Ir2Cu3Al3 (P-62m) / SevenNet-l3i5 (machine-learned potential) / wavenumber of the lowest-lying optical phonon at the Brillouin zone centre (negative if imaginary) 34.29 cm⁻¹